Computed values

Within r2SCAN+rVV10 on r2SCAN geometries, the recoil ejection of CH3 from the surface of Si(111), with one CH3 on each top Si atom (whole CH$_3$ group kicked along the outward surface normal, 1 C–Si bond to the surface, group's C atom 0.40 Å below the topmost atom, 1.15 nm² cell, 0 K) (remark: the same calculation in r2SCAN missed its lab check on differences between elements' cohesive energies) is found to have a frozen-atom removal energy (to take neutral CH3 far away with every atom frozen) of 3.60 eV.